Computed values

formula & system & functional & N(E) within ~0.2 eV of E$_F$ [states/eV per atom] \\
\hline
Pt & (10-10) film, about 10 Å thick & r2SCAN meta-GGA & 1.289 \\